Simulation summary

Task: estimate the TASK result for Cu on Si's site near the interface of pseudomorphic Si0.75Ge0.25 on Si(001) (2.0 Å into the Si from interface 1, at a site bonded to 4 Si) (remark: one site in one model).
Answer: trap energy E$_T$ − E$_V$ for the 0/-1 transition, with respect to the Si$_{0.75}$Ge$_{0.25}$ valence band 0.07 eV and trap energy E$_T$ − E$_V$ for the -1/-2 transition, with respect to the Si$_{0.75}$Ge$_{0.25}$ valence band 0.60 eV